Computed values

1. amorphous InGaZnO<sub>4</sub> with a low mass density of 5.24 g cm⁻³, O atom (bonded to 1 In, 1 Ga and 2 Zn; 3.59 Å from the defect) at interstitial H (charge +1; as a hydroxyl; nearest metals Ga at 2.4 Å, Zn at 2.7 Å, Zn at 2.9 Å, Zn at 2.9 Å and Ga at 3.1 Å): r2SCAN meta-GGA (remark: such values missed their lab check; a learned potential made the glass; the sign means little, as η is near 1) quadrupole coupling C_Q of ¹⁷O 3.58 MHz, field-gradient asymmetry η 0.90
2. gas-phase dissociation WF6(NMe3) → WF6 + NMe3: ωB97M-V//ωB97X-D3(BJ) (remark: not checked against measurements) bond dissociation energy at 0 K 0.50 eV
3. clean Si(001)-(2×1) with one top-layer Ge neighbour that is not bonded to the reaction site, at the nearest like site, reaction AsH3(g) → AsH2* + H* (dissociative adsorption) at the two atoms of one dimer (bare Si and bare Si), surface supercell of 2.36 nm²: HSE06-D3(BJ)//r²SCAN+rVV10 (remark: r2SCAN+rVV10 missed its lab check on barriers) activation barrier (from the adsorbed state) 0.64 eV, transition-state energy (relative to the separated reactants) -0.53 eV, reverse barrier 2.05 eV
4. gaseous LaMeCl, name: chloro(methyl)lanthanum: ωB97M-V//ωB97X-D3(BJ) (remark: not checked against measurements) adiabatic electron affinity 1.02 eV
5. amorphous Ga-Zn oxide (Ga:Zn = 1:5), Zn atom (neighbours O at 1.94, 1.95, 1.98 and 1.99 Å; nearest metal Ga at 3.03 Å; 4.55 Å from the defect) at an O vacancy (charge +1; the missing O was bonded to 1 Ga and 2 Zn; nearest metals Ga at 1.8 Å, Zn at 2.0 Å, Zn at 2.7 Å, Zn at 2.8 Å and Zn at 2.8 Å): HSE06 on r²SCAN geometries (remark: a learned potential made the glass; this form is never the stable one in HSE06) net s spin on the atom (in its PAW sphere) 0.002 electrons, net p spin on the atom (in its PAW sphere) 0.002 electrons, net d spin on the atom (in its PAW sphere) 0.001 electrons
6. gas-phase electron-impact dissociative ionization HBr + e⁻ → H⁺ + Br + 2e⁻: CCSD(T)//ωB97X-D3(BJ) (remark: not checked against measurements) thermochemical threshold energy at 0 K 17.27 eV
7. 4H-SiC (P6<sub>3</sub>mc), (Va<sub>C</sub> + P<sub>C</sub>) complex, 4H host, one h and one k site of the C sublattice, 0 charge state, spin-1/2, near-Cs symmetry: DD-PBE0 on HSE06 geometries (remark: this charge is never the stable one) net spin on all the C atoms 0.32 electrons, net spin on all the P atoms 0.01 electrons, net spin on all the Si atoms 0.67 electrons
8. a-SiO<sub>2</sub> with 4.1 surface OH sites per nm², band of the Si-H stretch of SiH bonded to Cl and two O (one mode per cell) at the reacting site after the step O-SiHCl2* + H2O → O-SiHCl(OH)* + HCl (earlier: SiHCl3 binds at O-H and loses Cl as HCl), simulation cell of 1.5 nm²: DFT (PBEsol) (remark: not checked against measurements; one small patch, and a learned potential made the glass; the product may have lower forms; rough, from few k-points) infrared intensity (per cell, summed over both in-plane directions) 32 km/mol
9. clean monoclinic ZrO<sub>2</sub>(-111) surface, etch step PF3(g) → F (on 1 Zr) + PF2 (on 1 O and 2 Zr) (PF3 breaking its P-F bond), in-plane cell area of 1.33 nm²: r²SCAN+rVV10 (remark: the saddle covers only a later part of the step) zero-point correction to the transition-state energy (relative to the separated reactants) 0.02 eV
10. clean Al(111), intact adsorbed MeOH, adsorbate coverage of 0.91 per nm²: r²SCAN on r²SCAN+rVV10 geometries work function with the adsorbate 3.32 eV
11. otherwise hydrogen-covered silicon (110) face, band of the antisymmetric deformation of SiH3 bonded to Ge (4 modes per cell) at the reacting site after the step Si2H6(g) → SiH3* + SiH3* (at two bonded surface atoms (bare Ge and bare Ge)), simulation cell of 1.3 nm²: r²SCAN+rVV10 (remark: the product may have lower forms) harmonic wavenumber (intensity-weighted mean) 935 cm-1, harmonic wavenumber with D in place of H 670 cm-1
12. gas-phase reaction RuBr → Ru + Br: a collision-limit estimate on ωB97M-V//PBE0-D3(BJ) (remark: not checked against measurements; spin-orbit coupling is treated only roughly) log10 of an upper bound on the high-pressure rate constant in s⁻¹ (200 °C) -19.7, log10 of an upper bound on the high-pressure rate constant in s⁻¹ (300 °C) -13.7, log10 of an upper bound on the high-pressure rate constant in s⁻¹ (400 °C) -9.5
13. hydroxylated monoclinic HfO<sub>2</sub> (-111) facet with 2.3 terminal OH and 2.3 μ-OH groups per nm², Zr atom (bonded to 4 Cl, and to 2 O of the surface) of intact adsorbed ZrCl4, adsorbate coverage of 0.76 per nm²: HSE06 ΔSCF on r²SCAN+rVV10 geometries (remark: its lab check passed, but had no case like this; its calibration, in a metal, may not carry over; at best metastable, as a reacted form is lower; a bond of the surface opens; less sure for a transition metal in a compound) core-level Zr 3d5/2 binding energy (from the vacuum level of the adsorbate-free surface, calibrated to one measured line) 187.43 eV
14. clean Ru(0001), reaction CH3S* → CH3* + S* at a full inhibitor layer of methanethiol (bound by MeSH → CH3S* + ½ H2; 6.3 per nm²), supercell area of 1.57 nm²: transition-state theory on optB88-vdW//r²SCAN+rVV10 (remark: r2SCAN+rVV10 missed its lab check on layers' densities and losses; the product can fall back, so it assumes a further step that takes 1 s; the products may lie far above their lowest places) log10 of the net rate per site in s⁻¹, ignoring competing reactions (150 °C) -0.5, log10 of the net rate per site in s⁻¹, ignoring competing reactions (250 °C) -0.4, log10 of the net rate per site in s⁻¹, ignoring competing reactions (350 °C) -0.3, log10 of the net rate per site in s⁻¹, ignoring competing reactions (450 °C) -0.3
15. monoclinic Ga<sub>2</sub>O<sub>3</sub>, Te<sub>O</sub>, at the O site with 3 Ga neighbors (average distance 1.91 Å), spin moment 1 μB in the +1 charge state and 0 μB in the 0 charge state: HSE06 hybrid DFT (remark: one charge is never the lowest (negative U); such values missed their lab check) relaxation energy (charge +1, from the geometry of charge 0) 0.96 eV, Huang Rhys factor (charge +1, from the geometry of charge 0) 37, effective phonon energy (charge +1, along the +1/0 configuration coordinate) 20 meV, relaxation energy (charge 0, from the geometry of charge +1) 1.06 eV, Huang Rhys factor (charge 0, from the geometry of charge +1) 39, effective phonon energy (charge 0, along the +1/0 configuration coordinate) 22 meV
16. ZrO<sub>2</sub> + 9.38 at.% Mg (cation basis), orthorhombic Pbca, antipolar, with 4.69% of O sites empty to balance the dopant charge, fully relaxed, single Zr<sub>29</sub>Mg<sub>3</sub>O<sub>61</sub> SQS: r²SCAN+rVV10 volume per cation site 33.49 Å³
17. wurtzite-type AlN with magnesium substituted on 8.33% and zirconium on 8.33% of the cation sites, (0001) thin film under -2% biaxial strain, one quasirandom Al<sub>40</sub>Mg<sub>4</sub>Zr<sub>4</sub>N<sub>48</sub> supercell, monodomain state: r2SCAN meta-GGA (remark: not checked against measurements) piezoelectric constant e33 1.43 C/m², piezoelectric constant e31 -0.75 C/m², piezoelectric constant e15 -0.47 C/m², piezoelectric constant e31,f of a clamped film -1.23 C/m²
18. the gas-phase reaction CuCl(PH3) → CuCl + PH3: PBE0-D3(BJ) Cu-P distance to the leaving ligand in the reactant 2.129 Å, total Wiberg-Mayer bond order to the leaving ligand 0.51, relaxed force constant of the bond that breaks 164 N/m, Bader charge on the leaving ligand in the reactant 0.21 e, electronic dissociation energy to unrelaxed fragments 183 kJ/mol
19. neutral B atom interacting with a neutral Pb atom in vacuum, lowest-energy electronic solution found, vs. two non-interacting atoms: scalar-relativistic ωB97M-V (remark: not checked against measurements; lacks spin-orbit coupling, which matters here) interaction energy (0.8 Å apart) 142.4 eV, interaction energy (0.9 Å apart) 88.83 eV, interaction energy (1 Å apart) 56.70 eV, interaction energy (1.1 Å apart) 36.60 eV, interaction energy (1.2 Å apart) 23.59 eV, interaction energy (1.3 Å apart) 14.94 eV
20. 4H-SiC (P63mc) with N on 6.25% of the Si sites (3.0×10²¹ cm⁻³), periodic array of neutral dopants, site beside 4 C (quasi-cubic), at the undoped r2SCAN lattice, site symmetry m, no spin-orbit coupling: HSE06 on r²SCAN geometries (remark: not checked against measurements; another form is close in energy, and other methods may prefer it; the valence band edge is ill-defined) shift on doping of the lowest level into which the valence band edge splits (minority spin) -0.333 eV, spectral weight of the lowest level into which the valence band edge splits (minority spin) 15 %, shift on doping of the second-lowest level into which the valence band edge splits (minority spin) -0.154 eV, spectral weight of the second-lowest level into which the valence band edge splits (minority spin) 9 %, shift on doping of the third-lowest level into which the valence band edge splits (minority spin) -0.004 eV, spectral weight of the third-lowest level into which the valence band edge splits (minority spin) 46 %
21. 3C-GaP, Ru<sub>Ga</sub>, net magnetization 0 μB (q = +1), 1 μB (q = 0): DD-r²SCAN transition level above valence band (+1/0) 0.86 eV, transition level below conduction band (+1/0) 1.49 eV
22. electron-induced ion-pair dissociation of gaseous GeCl<sub>2</sub>(C<sub>2</sub>H<sub>4</sub>) into C<sub>2</sub>H<sub>4</sub>⁺ and GeCl<sub>2</sub>⁻: ωB97M-V//ωB97X-D3(BJ) (remark: not checked against measurements) thermochemical threshold energy at 0 K 9.07 eV
23. N on Se's site beside a vacancy of Se in the same plane in free-standing monolayer 2H-MoSe2: r²SCAN+rVV10 + SOC (remark: such values missed their lab check) transition level above valence band (+1/0) -0.26 eV, transition level below conduction band (+1/0) 1.72 eV, transition level relative to the vacuum level (+1/0) -5.74 eV, transition level above valence band (0/-1) 0.59 eV, transition level below conduction band (0/-1) 0.87 eV, transition level relative to the vacuum level (0/-1) -4.89 eV
24. (NH<sub>2</sub> + H)/AlN(10-10) at a coverage of one NH<sub>2</sub> on each surface Al and one H on each surface N, reaction N-AlMeCl* + NH2 → N-AlCl(CH2)* + NH3 (hydrogen abstraction by a radical; following N-H* + AlMe2Cl → N-AlMeCl* + CH4; the grafted Al is bonded to one N and one NH2 of the surface), simulation cell of area 0.93 nm²: HSE06-D3(BJ)//r²SCAN+rVV10 (remark: not checked against measurements) activation barrier (from the adsorbed state) 0.20 eV, transition-state energy (relative to the separated reactants) 0.00 eV, reverse barrier (from the adsorbed products) 0.74 eV, overall barrier (largest rise from any state to a later one, desorption included) 0.27 eV